{"compound": "3C-silicon carbide", "space_group": "F4̄3m", "system": "+2% biaxial strain in the (111) plane, other dimensions held", "method": "PBEsol", "average nearest-neighbour interatomic distance [Å]": 1.895, "minimum first-shell distance around C [Å]": 1.895, "maximum first-shell bond length around carbon [Å]": 1.917}
{"compound": "TaVPd", "space_group": "P4mm", "system": "at 4.5 GPa", "method": "PBEsol", "volume [Å^3/atom]": 15}
{"compound": "Mn₂FeCo₄Ni₅", "space_group": "Pmm2", "system": "-1.5% biaxial strain in the (001) plane", "method": "PBEsol", "volume [Å^3/atom]": 10}
{"compound": "Ti₅Ni₃", "space_group": "P4/mmm", "system": "+1.2% biaxial strain in the (001) plane", "method": "MEAM (force field)", "volume [Å^3/atom]": 14}